Task: estimate the PET-MAD-S 1.6+D3(BJ) (machine-learned potential) result for Zn6Te5S [Cm] (+2% biaxial strain in the (001) plane, other dimensions held) (remark: without LO-TO splitting).
Answer: top optical phonon 270 cm-1

Task: estimate the r2SCAN result for LaAuGa$_6$ [No. 123] (under biaxial strain of +1% in the (100) plane).
Answer: density of states within about 0.2 eV of the Fermi level 0.251 states/eV per atom, energy relative to the unstrained cell 1.309 meV/atom and mean in-plane stress, positive in tension 0.939 GPa

Task: estimate the PBEsol result for In5N2PSbAs [Cm].
Answer: density of states within about 0.4 eV of the Fermi level 0.146 states/eV per atom and energy of mixing from In5N2PAs2 and In5N2PSb2 in the Cm structure -1.304 meV/atom

Q: What does r2SCAN give for CrIr$_3$ [No. 221]?
A: The volume is 13.8 Å³/atom.

Q: What does r2SCAN give for Cd$_4$Al$_2$PNO$_4$ [No. 8]?
A: The mean distance from N to its 2 nearest neighbours is 1.873 Å and the mean distance from P to its 2 nearest neighbours is 2.315 Å.

Q: What does MACE-MPA-0 (machine-learned potential) give for W$_4$VN$_5$ [No. 187]?
A: The energy of formation is -0.41 eV/atom.

Q: What does HISS give for TaW4Ru [P-3m1]?
A: The computed band gap is 0.00 eV.

Task: estimate the PBEsol result for Sc$_4$InAlN$_6$ [No. 12].
Answer: lowest optical phonon at the zone centre (negative if imaginary) 145.9 cm⁻¹, mean electronic relative permittivity 9.197, mean lattice thermal conductivity at 300 K 8.603 W/(m K), mean lattice thermal conductivity at 300 K with a single isotope of each element 8.607 W/(m K) and long-wavelength refractive index (mean over directions) 3.033

Task: estimate the r2SCAN result for YScIn2N4 [R3m] (-2% uniaxial strain along [0001]).
Answer: computed smallest direct gap 1.939 eV

In experiments on GaN (P63mc), the refractive index is 2.29 (wurtzite, at 1240 nm).
Q: What does HSE06+BSE give for wurtzite GaN [P63mc]?
A: The refractive index at 589 nm with excitons is 2.438.

Q: What does PET-MAD-S 1.6 (machine-learned potential) give for Cs$_2$PbCl$_4$Br$_2$ [No. 139] (at the lattice parameters of Cs$_2$GeCl$_4$Br$_2$)?
A: The lowest optical phonon at the zone centre (negative if imaginary) is 41.49 cm⁻¹.

Q: What does HISS give for ZnTeO$_4$ [No. 13]?
A: The computed band gap is 4.20 eV.

Task: estimate the r2SCAN result for RhCuTe$_4$ [No. 10] (+1.6% axial strain along [100] at fixed cross-section).
Answer: density of states within about 0.2 eV of the Fermi level 0.290 states/eV per atom, energy relative to the unstrained cell 1.091 meV/atom and uniaxial stress, positive in tension 0.888 GPa

Task: estimate the vdW-DF-C09 result for LaPtZnAl$_2$ [No. 107] (at the lattice parameters of SrPtZnAl$_2$).
Answer: computed band gap 0.00 eV

Q: What does r2SCAN give for SrCaTi2N4 [P4mm]?
A: The lattice constant a is 3.839 Å, the lattice constant c is 7.621 Å, the density is 4.132 g/cm³ and the mean distance to the nearest neighbour is 2.047 Å.

Q: What does LDA give for Mg2C3 [C2/m] (+3% biaxial strain in the (100) plane)?
A: The volume is 10.8 Å³/atom.

Task: estimate the MACE-MPA-0 (machine-learned potential) result for SrPb$_2$SnO [No. 123].
Answer: energy of formation -0.85 eV/atom

Task: estimate the r2SCAN result for MgGa$_4$O$_7$ [No. 15] (external pressure of 3 GPa).
Answer: computed band gap 3.47 eV

Q: What does rVV10 give for Rh$_3$NiGa$_2$ [No. 164] (shear strain of +0.75% between the [0001] and [11-20] directions)?
A: The density of states within about 0.2 eV of the Fermi level is 0.831 states/eV per atom, the spin polarisation near the Fermi level is -41.24 % and the largest spin moment on one atom is 0.668 μB.

Task: estimate the rMS-RPBEl result for LiTaRuGe [No. 216].
Answer: energy of formation -0.42 eV/atom

Task: estimate the r2SCAN result for BaMgBiF [No. 129] (remark: doubtful).
Answer: hole mass (harmonic mean over directions) 0.393 m_e

Q: What does PBEsol give for Mg5ZrPd3Zn3 [Imm2]?
A: The energy of formation is -0.39 eV/atom.

Task: estimate the PBEsol result for TiSTe [No. 156].
Answer: density of states within about 0.2 eV of the Fermi level 0.527 states/eV per atom

Q: What does optB86b-vdW give for SnGe3Pb6 [I-4m2] (remark: doubtful: it includes the strain energy of another functional's geometry)?
A: The energy of formation is 0.30 eV/atom.